Relaxed structures from a DFT study of interstitial H near the interface of HfO2/SiO2 on Si(001)

They can include metastable forms and reference structures, such as a clean host or a free molecule. Learned potentials proposed many of the starting structures, and made any amorphous part.

A periodic cell (H5Hf33O130Si122, charge -1), relaxed in r2SCAN:
290
Lattice="10.8885 0 0 0 10.8885 0 1.0762 -0.3654 37.9438" pbc="T T T"
O 2.854 2.748 0.171
O 8.311 8.128 0.215
Si 4.034 3.873 0.282
Si 9.456 9.282 0.251
Si 1.589 1.752 0.425
Si 2.001 7.061 0.359
Si 4.103 9.405 0.412
Si 7.191 6.984 0.489
Si 7.508 1.809 0.55
Si 9.181 3.592 0.599
Si 0.24 8.16 1.529
Si 2.825 0.066 1.61
Si 5.676 2.794 1.644
Si 8.483 0.035 1.704
Si 3.025 5.481 1.712
Si 5.629 8.21 1.74
Si 8.303 5.396 1.789
Si 0.095 2.78 1.859
Si 4.272 1.392 2.968
Si 9.782 6.807 2.986
Si 1.526 9.541 2.989
Si 7.033 9.589 3.039
Si 1.56 4.175 3.066
Si 4.337 6.818 3.123
Si 9.777 1.306 3.191
Si 6.925 4.114 3.153
Si 5.626 0.039 4.378
Si 8.344 2.717 4.437
Si 2.926 2.751 4.368
Si 0.21 5.504 4.434
Si 2.907 8.201 4.38
Si 8.401 8.178 4.359
Si 0.253 -0.043 4.485
Si 5.641 5.478 4.526
Si 1.603 1.382 5.78
Si 6.976 1.373 5.779
Si 4.247 4.092 5.795
Si 9.73 4.102 5.769
Si 7.054 6.847 5.796
Si 1.564 6.857 5.778
Si 9.731 9.508 5.789
Si 4.281 9.553 5.757
Si 8.358 0.005 7.108
Si 0.21 2.736 7.125
Si 5.63 2.739 7.133
Si 2.905 5.481 7.129
Si 5.657 8.199 7.131
Si 2.946 0.027 7.153
Si 8.387 5.459 7.157
Si 11.089 8.169 7.159
Si 4.309 1.387 8.519
Si 9.712 1.368 8.472
Si 1.557 4.123 8.486
Si 6.993 4.091 8.493
Si 4.29 6.817 8.488
Si 9.739 6.815 8.532
Si 1.565 9.537 8.495
Si 7.024 9.553 8.498
Si 11.05 -0.015 9.827
Si 8.34 2.713 9.847
Si 2.949 2.791 9.831
Si 5.689 0.03 9.863
Si 11.092 5.448 9.88
Si 5.643 5.452 9.86
Si 2.945 8.187 9.853
Si 8.361 8.182 9.874
Si 1.556 1.387 11.069
Si 9.675 4.091 11.191
Si 1.578 6.825 11.214
Si 6.985 6.82 11.224
Si 4.351 9.54 11.195
Si 7.02 1.363 11.284
Si 4.311 4.109 11.27
Si 9.699 9.54 11.265
Si 2.965 0.093 12.395
Si 11.049 2.659 12.426
Si 2.956 5.517 12.602
Si 8.335 5.465 12.58
Si 5.676 8.185 12.633
Si 11.102 8.175 12.578
Si 8.32 -0.038 12.696
Si 5.67 2.731 12.657
Si 1.515 4.043 13.703
Si 1.667 9.611 13.733
Si 4.272 1.314 13.934
Si 9.777 1.326 13.923
Si 9.728 6.819 13.941
Si 7.009 4.118 14.03
Si 4.25 6.914 14.045
Si 6.995 9.484 14.163
Si 2.61 2.522 15.059
Si 10.93 5.18 15.079
Si 0.551 0.181 15.153
Si 8.718 2.959 15.197
Si 3.271 8.767 15.211
Si 5.083 10.401 15.244
Si 5.843 5.758 15.315
Si 8.235 7.847 15.476
O 1.558 1.39 15.601
O 9.835 4.078 15.671
O 7.05 6.765 15.758
H 0.838 5.804 16.158
O 3.031 3.365 16.379
O 8.163 2.172 16.513
O 11.181 10.226 16.536
H 5.354 -0.056 16.645
O 5.107 5.393 16.716
O 2.469 8.627 16.662
O 8.894 8.097 16.962
Si 1.268 9.345 17.517
Si 2.57 3.394 17.936
O 6.452 3.52 17.88
Si 7.844 2.698 18.019
O 10.008 5.909 17.977
O 1.048 3.987 18.057
Si 5.305 4.635 18.126
Si 9.773 7.498 18.208
O 11.217 8.23 18.207
O 2.66 1.891 18.493
O 9.21 3.466 18.477
O 3.81 4.207 18.622
Si 10.481 4.494 18.648
O 1.957 10.26 18.648
O 7.45 1.483 18.976
O 5.949 5.564 19.278
Si 2.066 0.765 19.475
O 9.015 7.747 19.638
O 0.572 1.285 19.854
O 6.683 10.045 19.974
O 10.711 4.736 20.21
Si 7.553 0.511 20.261
O 9.157 0.23 20.405
O 2.967 0.582 20.79
Si 6.396 5.171 20.796
Si 10.409 1.016 21.035
O 7.83 4.483 21.026
Si 9.196 7.977 21.247
Hf 5.997 8.783 21.323
O 5.285 4.139 21.405
O 6.411 6.634 21.502
O 3.238 5.73 21.637
O 10.362 8.935 21.629
O 7.118 1.171 21.656
O 4.139 8.189 21.714
Hf 9.697 4.437 21.827
O 10.032 2.393 21.875
O 2.847 3.13 22.1
O 9.309 6.547 22.058
O 1.568 7.702 22.134
O 7.861 8.553 22.067
Si 3.889 4.346 22.162
O 11.1 0.273 22.297
Si 3.035 7.178 22.32
O 5.384 10.252 22.574
Hf 3.167 1.028 22.704
O 11.283 4.794 23.102
Hf 0.732 9.233 23.131
Hf 7.583 6.622 23.349
O 2.641 9.968 23.274
Hf 6.579 0.818 23.546
O 4.88 1.906 23.508
O 1.637 1.792 23.713
O 3.856 4.561 23.821
O 6.466 4.984 23.817
Hf 10.463 1.531 23.944
O 8.86 4.835 23.931
O 8.427 1.949 24.018
O 3.388 7.198 23.98
O 5.883 7.607 24.009
Hf 1.846 3.822 24.134
Hf 4.448 9.199 24.171
Hf 10.447 6.019 24.694
O 11.478 7.839 24.662
O 10.726 10.61 24.716
O 8.779 7.43 24.752
O 6.301 10.089 24.872
Hf 7.492 3.578 25.017
Hf 5.034 5.913 24.976
O 3.846 0.267 25.15
O 11.011 3.053 25.227
O 1.406 5.478 25.388
O 6.534 1.664 25.505
Hf 4.499 2.243 25.692
O 2.679 3.058 25.866
O 5.577 4.012 25.951
Hf 2.141 7.299 26.032
O 3.671 8.7 25.988
O 6.735 6.276 26.288
O 8.704 9.775 26.448
O 3.751 6.004 26.497
O 9.879 5.959 26.585
Hf 8.407 7.579 26.774
Hf 10.602 10.434 26.782
Hf 6.851 10.543 26.754
O 1.541 0.778 26.902
O 7.991 3.755 26.897
O 1.342 9.129 26.914
O 9.968 1.453 27.024
Hf 3.158 10.445 26.977
Hf 0.973 2.696 27.151
H 5.058 9.928 27.445
O 4.464 1.319 27.459
O 6.893 8.694 27.661
Hf 6.54 4.99 27.897
O 10.047 7.913 28.014
O 7.215 1.13 28.122
O 1.922 6.878 28.07
O 10.39 3.879 28.21
Hf 8.86 2.469 28.344
O 2.247 3.804 28.325
Hf 3.434 5.484 28.515
O 8.106 6.127 28.548
O 4.914 3.876 28.574
Hf 10.033 5.831 28.737
O 5.221 6.543 28.794
O 10.63 10.328 28.87
Hf 0.869 8.52 28.996
O 2.804 9.724 28.956
Hf 5.554 1.938 29.165
Hf 5.729 8.485 29.303
O 0.923 1.874 29.384
O 7.292 3.453 29.382
O 5.424 -0.255 29.741
O 3.723 1.586 30
O 11.086 6.94 30.141
Hf 2.331 3.013 30.21
O 9.245 1.863 30.251
O 2.868 5.165 30.39
O 7.278 8.226 30.377
Hf 10.881 0.495 30.581
Hf 3.621 10.443 30.59
O 9.534 4.658 30.757
O 4.444 8.56 30.938
O 0.881 9.38 30.908
O 5.838 2.562 31.253
Hf 7.901 3.258 31.364
O 1.911 0.866 31.649
O 1.044 3.721 31.685
Si 7.66 8.435 31.923
Si 10.559 4.523 31.985
O 3.481 3.433 32.095
O 7.077 4.955 32.082
Hf 11.122 7.885 32.128
O 9.131 7.882 32.174
O 9.864 0.117 32.289
O 2.379 7.252 32.264
O 7.433 9.984 32.314
Si 4.809 2.64 32.511
Hf 2.492 5.226 32.457
O 7.801 1.743 32.638
O 11.204 5.842 32.652
O 6.488 7.617 32.794
O 3.198 9.87 32.76
Si 8.388 0.274 32.913
O 4.227 1.162 32.909
O 4.713 5.965 32.946
Hf 4.055 7.984 32.938
Si 2.718 0.503 33.029
O 9.759 3.611 33.102
Si 6.363 5.96 33.09
O 5.42 3.342 33.861
O 11.164 8.736 33.934
O 1.902 0.804 34.357
O 2.416 5.226 34.431
O 8.238 0.09 34.545
O 7.167 5.842 34.517
Si 9.967 3.462 34.747
O 3.414 7.646 34.828
O 11.491 2.914 35.115
O 8.778 2.53 35.292
O 9.618 4.929 35.323
O 9.239 7.479 35.263
O 3.47 2.566 35.37
Si 5.097 2.822 35.377
Si 2.436 6.487 35.432
Si 10.738 8.153 35.359
O 6.181 1.596 35.544
Si 1.938 1.988 35.465
Si 8.461 6.073 35.476
Si 7.794 1.261 35.556
O 11.818 7.015 35.756
O 5.426 3.826 36.631
O 10.778 9.243 36.606
O 1.845 1.294 36.935
O 2.861 5.906 36.904
O 7.834 6.017 36.982
O 8.136 0.786 37.062
H 5.832 9.613 37.15
H 10.764 3.663 37.229
O 4.096 7.905 37.891

A periodic cell (H5Hf33O130Si122, charge -1), relaxed in r2SCAN:
290
Lattice="10.8885 0 0 0 10.8885 0 1.0762 -0.3654 37.9438" pbc="T T T"
O 2.843 2.755 0.165
O 8.299 8.133 0.197
Si 4.024 3.88 0.289
Si 9.444 9.287 0.252
Si 1.577 1.764 0.435
Si 1.986 7.069 0.361
Si 4.088 9.412 0.414
Si 7.175 6.994 0.479
Si 7.495 1.814 0.558
Si 9.167 3.596 0.603
Si 0.225 8.165 1.531
Si 2.81 0.073 1.613
Si 5.662 2.798 1.649
Si 8.47 0.038 1.707
Si 3.011 5.488 1.714
Si 5.616 8.217 1.738
Si 8.284 5.405 1.783
Si 0.082 2.79 1.866
Si 4.257 1.397 2.972
Si 9.765 6.812 2.985
Si 1.511 9.547 2.991
Si 7.019 9.593 3.04
Si 1.546 4.183 3.071
Si 4.324 6.825 3.123
Si 9.764 1.311 3.194
Si 6.911 4.122 3.153
Si 5.612 0.043 4.378
Si 8.33 2.723 4.435
Si 2.912 2.756 4.37
Si 0.193 5.51 4.434
Si 2.893 8.207 4.379
Si 8.387 8.182 4.36
Si 0.24 -0.038 4.487
Si 5.626 5.484 4.526
Si 1.59 1.386 5.781
Si 6.963 1.379 5.777
Si 4.234 4.097 5.796
Si 9.716 4.106 5.768
Si 1.55 6.863 5.776
Si 7.04 6.851 5.796
Si 9.718 9.511 5.789
Si 4.267 9.557 5.757
Si 8.344 0.01 7.104
Si 5.617 2.743 7.13
Si 11.083 2.74 7.122
Si 2.891 5.486 7.125
Si 5.642 8.203 7.128
Si 2.932 0.03 7.151
Si 8.373 5.462 7.154
Si 11.075 8.173 7.156
Si 4.296 1.389 8.515
Si 9.697 1.373 8.469
Si 1.543 4.127 8.48
Si 6.979 4.094 8.49
Si 4.275 6.82 8.486
Si 9.726 6.818 8.528
Si 1.552 9.54 8.493
Si 7.011 9.556 8.493
Si 11.035 -0.013 9.821
Si 8.325 2.717 9.842
Si 2.935 2.794 9.822
Si 2.931 8.189 9.849
Si 5.676 0.031 9.855
Si 5.629 5.455 9.854
Si 11.078 5.451 9.872
Si 8.348 8.185 9.866
Si 1.543 1.391 11.059
Si 9.662 4.095 11.183
Si 1.563 6.826 11.208
Si 6.974 6.823 11.216
Si 4.341 9.541 11.189
Si 7.006 1.363 11.278
Si 4.297 4.109 11.262
Si 9.683 9.542 11.258
Si 2.954 0.098 12.381
Si 11.034 2.661 12.413
Si 5.655 2.731 12.648
Si 2.941 5.514 12.592
Si 8.325 5.471 12.57
Si 5.665 8.184 12.625
Si 11.085 8.176 12.569
Si 8.304 -0.038 12.688
Si 1.498 4.043 13.693
Si 1.657 9.613 13.713
Si 4.256 1.316 13.927
Si 9.764 1.327 13.91
Si 9.714 6.823 13.941
Si 7 4.119 14.015
Si 4.239 6.908 14.033
Si 6.981 9.483 14.159
Si 2.589 2.521 15.049
Si 0.538 0.18 15.132
Si 10.915 5.179 15.072
Si 8.705 2.96 15.183
Si 3.256 8.759 15.187
Si 5.064 10.397 15.233
Si 5.834 5.752 15.302
Si 8.217 7.848 15.477
O 1.542 1.386 15.6
O 9.82 4.078 15.67
O 7.032 6.764 15.756
H 0.819 5.798 16.156
O 3.006 3.374 16.368
O 8.144 2.175 16.501
O 11.156 10.209 16.506
H 5.33 -0.063 16.637
O 2.441 8.6 16.632
O 5.111 5.366 16.707
O 8.865 8.091 16.976
Si 1.246 9.329 17.48
Si 2.554 3.396 17.924
O 6.43 3.485 17.912
Si 7.835 2.679 18.013
O 9.988 5.904 17.988
O 1.033 3.986 18.066
Si 5.296 4.619 18.12
Si 9.756 7.494 18.212
O 11.199 8.228 18.199
O 2.65 1.891 18.474
O 9.194 3.457 18.476
O 3.795 4.205 18.617
Si 10.462 4.486 18.646
O 1.944 10.252 18.599
O 7.475 1.447 18.965
O 5.942 5.554 19.272
Si 2.057 0.747 19.431
O 9.023 7.743 19.66
O 0.565 1.264 19.833
O 6.691 10.01 19.954
Si 7.557 0.475 20.247
O 10.68 4.722 20.215
O 9.16 0.196 20.427
O 2.968 0.537 20.738
Si 6.368 5.145 20.79
Si 10.42 0.992 21.026
O 7.796 4.448 21.041
Si 9.165 7.957 21.271
Hf 5.954 8.747 21.277
O 5.24 4.116 21.377
O 6.374 6.591 21.524
O 4.094 8.125 21.492
O 7.095 1.132 21.638
O 3.148 5.696 21.572
O 10.287 8.938 21.724
Hf 9.668 4.409 21.824
O 10.032 2.364 21.871
O 2.794 3.076 22.014
Si 3.808 4.31 22.064
O 9.289 6.521 22.076
O 1.541 7.724 22.078
O 7.81 8.504 22.072
Si 3.009 7.177 22.215
O 11.152 0.263 22.279
Hf 3.14 0.999 22.641
O 5.368 10.179 22.564
O 11.258 4.763 23.098
Hf 0.739 9.219 23.138
O 2.669 9.947 23.277
Hf 7.555 6.617 23.357
Hf 6.573 0.772 23.525
O 4.839 1.836 23.497
O 1.65 1.763 23.722
O 3.803 4.512 23.732
Hf 10.461 1.506 23.933
O 8.84 4.806 23.944
O 6.456 4.974 23.853
O 3.38 7.19 23.878
O 8.423 1.912 24.002
O 5.842 7.568 24.028
Hf 1.815 3.787 24.124
Hf 4.457 9.2 24.222
Hf 10.425 5.995 24.69
O 11.46 7.82 24.655
O 10.726 10.6 24.731
O 8.737 7.395 24.789
Hf 4.905 5.847 24.862
O 6.346 10.058 24.854
Hf 7.467 3.53 25.005
O 3.894 0.192 25.205
O 11.006 3.015 25.223
O 1.392 5.452 25.366
O 6.515 1.653 25.473
Hf 4.49 2.196 25.692
O 2.684 3.045 25.857
O 5.547 3.995 25.936
Hf 2.106 7.273 26.041
O 3.682 8.626 26.015
O 6.557 6.362 26.332
O 3.722 5.977 26.451
O 9.924 5.988 26.602
O 8.738 9.765 26.572
H 6.172 7.173 26.739
Hf 8.53 7.675 26.82
Hf 6.763 10.546 26.767
Hf 10.643 10.451 26.81
O 7.963 3.79 26.878
O 1.355 9.108 26.933
O 1.602 0.767 26.968
O 9.999 1.46 27.049
Hf 3.218 10.376 27.021
Hf 0.986 2.676 27.158
O 4.565 1.237 27.448
O 6.809 8.572 27.529
Hf 6.527 4.929 27.98
O 7.232 1.134 28.133
O 1.922 6.854 28.064
O 10.088 7.909 28.077
O 10.387 3.881 28.205
Hf 8.86 2.469 28.344
O 2.254 3.792 28.317
Hf 3.433 5.476 28.503
O 8.109 6.128 28.527
O 4.909 3.848 28.608
O 5.214 6.532 28.746
Hf 10.038 5.819 28.765
O 10.677 10.319 28.891
Hf 0.918 8.511 29.029
O 2.873 9.645 28.983
Hf 5.563 1.883 29.203
Hf 5.622 8.583 29.213
O 0.905 1.895 29.41
O 7.303 3.474 29.387
O 5.403 -0.202 29.8
O 3.688 1.581 29.973
O 9.234 1.865 30.246
Hf 2.33 3.029 30.214
O 11.13 6.926 30.155
O 7.249 8.401 30.242
O 2.866 5.177 30.374
Hf 10.886 0.498 30.598
Hf 3.587 10.456 30.637
O 9.548 4.668 30.755
O 4.443 8.581 30.948
O 0.922 9.388 30.927
O 5.847 2.551 31.262
Hf 7.918 3.254 31.383
O 1.901 0.879 31.672
O 1.054 3.747 31.7
Si 7.641 8.486 31.797
Si 10.564 4.543 31.996
O 9.119 7.927 32.034
O 3.498 3.452 32.075
O 7.079 4.949 32.064
Hf 11.105 7.896 32.13
O 9.859 0.121 32.292
O 2.38 7.262 32.263
O 7.42 10.006 32.302
Si 4.812 2.649 32.516
Hf 2.502 5.244 32.458
O 7.809 1.751 32.654
O 11.189 5.863 32.672
O 6.506 7.619 32.674
O 3.188 9.882 32.783
Si 8.381 0.273 32.922
O 4.213 1.175 32.907
O 4.723 5.983 32.93
Hf 4.06 7.995 32.928
Si 6.375 5.987 33.046
Si 2.706 0.515 33.055
O 9.75 3.619 33.093
O 5.416 3.35 33.865
O 11.13 8.759 33.924
O 1.886 0.816 34.376
O 2.426 5.236 34.424
O 7.164 5.893 34.481
O 8.226 0.088 34.551
Si 9.954 3.471 34.747
O 3.423 7.654 34.822
O 11.482 2.934 35.11
O 9.234 7.493 35.249
O 8.77 2.531 35.284
O 9.593 4.94 35.309
O 3.46 2.579 35.366
Si 5.089 2.831 35.384
Si 2.439 6.501 35.427
Si 10.73 8.168 35.355
O 6.172 1.601 35.541
Si 1.926 2.009 35.478
Si 8.446 6.096 35.463
Si 7.784 1.264 35.56
O 11.817 7.03 35.725
O 5.42 3.833 36.634
O 10.776 9.25 36.606
O 1.828 1.317 36.944
O 2.846 5.918 36.901
O 7.813 6.036 36.964
O 8.127 0.794 37.064
H 5.815 9.62 37.15
H 10.743 3.661 37.228
O 4.081 7.912 37.89

A periodic cell (H5Hf33O130Si122, net moment 1 μB), relaxed in r2SCAN:
290
Lattice="10.8885 0 0 0 10.8885 0 1.0762 -0.3654 37.9438" pbc="T T T"
O 2.846 2.752 0.193
O 8.308 8.129 0.235
Si 9.452 9.281 0.23
Si 4.028 3.874 0.263
Si 1.998 7.057 0.334
Si 1.581 1.751 0.41
Si 4.103 9.406 0.393
Si 7.506 1.808 0.526
Si 7.188 6.98 0.472
Si 9.182 3.593 0.579
Si 0.238 8.158 1.527
Si 2.824 0.065 1.604
Si 5.674 2.793 1.64
Si 8.477 0.037 1.699
Si 3.019 5.48 1.71
Si 5.625 8.211 1.733
Si 8.303 5.391 1.784
Si 0.086 2.78 1.855
Si 4.269 1.391 2.956
Si 9.779 6.805 2.973
Si 1.523 9.541 2.978
Si 7.03 9.586 3.026
Si 6.921 4.113 3.144
Si 1.555 4.172 3.053
Si 4.331 6.82 3.111
Si 9.77 1.306 3.183
Si 5.624 0.039 4.374
Si 2.922 2.748 4.367
Si 8.339 2.717 4.439
Si 0.204 5.5 4.431
Si 2.902 8.203 4.38
Si 8.397 8.175 4.357
Si 5.634 5.477 4.521
Si 0.248 10.844 4.481
Si 4.278 9.554 5.749
Si 1.597 1.38 5.772
Si 6.972 1.37 5.773
Si 4.244 4.09 5.788
Si 9.726 4.101 5.764
Si 7.049 6.844 5.787
Si 1.559 6.853 5.769
Si 9.728 9.505 5.781
Si 8.354 0.001 7.109
Si 0.205 2.734 7.126
Si 5.626 2.737 7.134
Si 2.901 5.478 7.129
Si 5.653 8.197 7.13
Si 2.941 0.025 7.153
Si 8.381 5.457 7.157
Si 11.084 8.166 7.158
Si 4.304 1.384 8.514
Si 9.707 1.366 8.468
Si 1.553 4.12 8.482
Si 6.989 4.088 8.489
Si 4.286 6.814 8.483
Si 9.733 6.813 8.527
Si 1.561 9.534 8.489
Si 7.019 9.549 8.494
Si 11.045 -0.019 9.829
Si 2.943 2.788 9.835
Si 5.684 0.027 9.864
Si 8.335 2.71 9.851
Si 5.638 5.45 9.863
Si 11.086 5.446 9.88
Si 2.94 8.184 9.854
Si 8.356 8.178 9.877
Si 1.552 1.381 11.067
Si 9.671 4.088 11.188
Si 1.573 6.822 11.21
Si 6.981 6.816 11.223
Si 4.348 9.535 11.191
Si 7.014 1.358 11.283
Si 4.306 4.104 11.27
Si 9.693 9.536 11.263
Si 2.96 0.088 12.401
Si 11.045 2.655 12.431
Si 2.95 5.514 12.603
Si 8.33 5.459 12.587
Si 5.672 8.182 12.637
Si 11.096 8.169 12.581
Si 8.313 -0.043 12.698
Si 5.665 2.727 12.662
Si 1.509 4.043 13.701
Si 1.663 9.602 13.73
Si 4.267 1.31 13.936
Si 9.772 1.319 13.919
Si 9.724 6.814 13.942
Si 7.003 4.113 14.032
Si 4.242 6.913 14.041
Si 6.99 9.48 14.164
Si 2.603 2.522 15.065
Si 10.929 5.177 15.088
Si 0.545 0.172 15.159
Si 8.713 2.949 15.206
Si 3.264 8.764 15.219
Si 5.833 5.754 15.322
Si 5.081 10.4 15.252
Si 8.232 7.843 15.483
O 1.549 1.385 15.588
O 9.832 4.07 15.658
O 7.044 6.761 15.743
H 0.84 5.802 16.161
O 3.021 3.366 16.377
O 8.159 2.157 16.511
O 11.178 10.213 16.532
H 5.358 -0.055 16.65
O 5.09 5.398 16.714
O 2.46 8.618 16.659
O 8.892 8.092 16.959
Si 1.262 9.336 17.526
O 6.447 3.525 17.843
Si 2.561 3.388 17.941
Si 7.832 2.695 18.02
O 1.039 3.981 18.047
O 10.002 5.9 17.96
Si 5.299 4.631 18.126
Si 9.766 7.485 18.213
O 11.211 8.219 18.203
O 2.653 1.882 18.481
O 9.203 3.461 18.462
O 3.805 4.2 18.617
Si 10.473 4.488 18.648
O 1.955 10.256 18.642
O 7.421 1.487 18.974
O 5.949 5.557 19.269
Si 2.063 0.761 19.478
O 9.002 7.734 19.631
O 0.568 1.28 19.847
O 6.674 10.038 19.962
O 10.703 4.738 20.204
Si 7.543 0.503 20.253
O 9.15 0.232 20.374
O 2.967 0.576 20.786
Si 6.393 5.168 20.793
Si 10.397 1.012 21.024
O 7.826 4.476 21.011
Si 9.188 7.973 21.242
Hf 5.988 8.782 21.32
O 5.281 4.135 21.394
O 6.41 6.633 21.492
O 3.231 5.722 21.625
O 10.362 8.93 21.602
O 7.117 1.158 21.651
O 4.132 8.181 21.691
Hf 9.688 4.432 21.827
O 10.022 2.39 21.86
O 2.845 3.121 22.09
O 9.302 6.543 22.051
O 1.561 7.695 22.12
O 7.857 8.554 22.059
Si 3.884 4.34 22.154
O 11.079 0.266 22.287
Si 3.029 7.171 22.306
O 5.369 10.252 22.566
Hf 3.168 1.022 22.705
O 11.278 4.79 23.091
Hf 0.725 9.225 23.117
Hf 7.576 6.622 23.345
O 2.631 9.96 23.262
Hf 6.574 0.812 23.543
O 4.879 1.908 23.502
O 1.629 1.785 23.7
O 3.85 4.556 23.812
O 6.46 4.982 23.807
Hf 10.455 1.524 23.935
O 8.854 4.83 23.919
O 8.42 1.946 24.008
O 3.383 7.195 23.966
O 5.876 7.606 23.995
Hf 1.84 3.815 24.123
Hf 4.438 9.195 24.163
O 11.472 7.833 24.648
Hf 10.442 6.013 24.685
O 8.775 7.427 24.744
O 10.72 10.604 24.706
O 6.293 10.084 24.863
Hf 7.485 3.574 25.008
Hf 5.027 5.91 24.964
O 3.834 0.267 25.132
O 11.005 3.048 25.215
O 1.4 5.472 25.377
O 6.529 1.659 25.5
Hf 4.494 2.243 25.683
O 2.671 3.053 25.854
O 5.571 4.01 25.941
Hf 2.134 7.295 26.019
O 3.663 8.697 25.978
O 6.729 6.273 26.277
O 8.697 9.769 26.438
O 3.745 6.001 26.486
O 9.873 5.954 26.575
Hf 6.846 10.539 26.744
Hf 8.4 7.575 26.764
Hf 10.595 10.429 26.77
O 1.532 0.774 26.895
O 7.983 3.75 26.888
O 1.333 9.124 26.902
O 9.959 1.449 27.013
Hf 3.15 10.443 26.963
Hf 0.964 2.692 27.136
O 4.453 1.315 27.448
H 5.052 9.926 27.431
O 6.886 8.688 27.653
Hf 6.532 4.986 27.886
O 10.04 7.908 28.004
O 7.206 1.124 28.116
O 1.911 6.87 28.058
O 10.382 3.872 28.203
Hf 8.851 2.464 28.332
O 2.239 3.798 28.315
Hf 3.425 5.48 28.501
O 8.1 6.12 28.539
O 4.905 3.87 28.565
Hf 10.026 5.826 28.722
O 5.212 6.538 28.784
O 2.799 9.714 28.941
O 10.622 10.322 28.861
Hf 0.863 8.515 28.981
Hf 5.545 1.931 29.152
Hf 5.722 8.479 29.29
O 0.914 1.868 29.379
O 7.282 3.447 29.372
O 5.411 -0.264 29.731
O 3.715 1.579 29.995
O 11.077 6.938 30.134
O 9.233 1.856 30.244
Hf 2.324 3.008 30.198
O 2.858 5.164 30.381
O 7.27 8.223 30.369
Hf 10.873 0.49 30.569
Hf 3.606 10.434 30.574
O 9.525 4.649 30.755
O 4.434 8.553 30.931
O 0.883 9.376 30.896
O 5.835 2.55 31.247
Hf 7.894 3.25 31.349
O 1.905 0.861 31.646
O 1.04 3.717 31.679
Si 7.652 8.434 31.913
Si 10.555 4.518 31.978
O 3.478 3.431 32.085
O 7.073 4.947 32.078
Hf 11.114 7.879 32.105
O 9.124 7.883 32.172
O 9.859 0.109 32.282
O 2.371 7.249 32.26
O 7.422 9.983 32.307
Hf 2.485 5.223 32.438
Si 4.803 2.635 32.498
O 7.8 1.744 32.643
O 11.196 5.838 32.645
O 6.483 7.613 32.787
O 3.198 9.867 32.757
Si 8.383 0.27 32.901
O 4.219 1.166 32.92
O 4.707 5.961 32.94
Hf 4.051 7.982 32.921
Si 2.714 0.498 33.02
O 9.761 3.606 33.102
Si 6.356 5.956 33.077
O 5.414 3.341 33.852
O 11.166 8.727 33.925
O 1.898 0.8 34.353
O 2.406 5.216 34.422
O 8.235 0.083 34.538
O 7.161 5.839 34.51
Si 9.965 3.458 34.739
O 3.412 7.642 34.826
O 11.487 2.912 35.125
O 8.781 2.525 35.302
O 9.614 4.922 35.327
O 9.238 7.474 35.269
Si 10.739 8.143 35.341
O 3.467 2.562 35.383
Si 5.092 2.818 35.359
Si 2.432 6.482 35.411
Si 7.79 1.258 35.538
O 6.179 1.597 35.545
Si 1.934 1.986 35.453
Si 8.457 6.068 35.459
O 11.819 7.014 35.767
O 5.42 3.823 36.623
O 10.772 9.239 36.596
O 1.838 1.292 36.931
O 2.86 5.897 36.893
O 7.83 6.014 36.975
O 8.124 0.777 37.053
H 5.829 9.613 37.132
H 10.78 3.681 37.222
O 4.093 7.904 37.893
